Within HSE, Ca3Cu2 (Immm) is found to have a ΔH_f of -0.04 eV atom⁻¹.

Mg2OS (Pmmn) was studied in r²SCAN, where its calculated E_g^dir equals 3.933 eV.